| compound | symmetry | case | functional | remark | result |
|---|---|---|---|---|---|
| (110)-oriented Nb8Rh surface | I4/mmm | 13.7 Å film | LDA | doubtful: it includes the strain energy of another functional's geometry | surface energy 2.85 J/m^2 |
| (001)-oriented LaBiO4 surface | C2/c | 8.3 Å film | HSE12 | - | electron affinity 4.27 eV |
| Hf2Sn3Se10 | C2/m | free-standing 2D crystal, 2 layers | HSE06+D3(BJ) | doubtful | calculated smallest direct gap 0.909 eV |
| Fe2ZrO5 | Cmcm | neutral O vacancy (V(O)) (next to 3 Fe and 1 Zr), 48-atom cell | DD-RSH-CAM | - | calculated highest occupied to lowest unoccupied eigenvalue gap 2.166 eV; total spin magnetic moment of the cell 2 Bohr magnetons; maximum spin magnetic moment on a single atom 4.330 Bohr magnetons |